Simulation summary

(10-11)-oriented rhombohedral Al6MnTa6 surface (R-3m) | r²SCAN | work function Φ 4.07 eV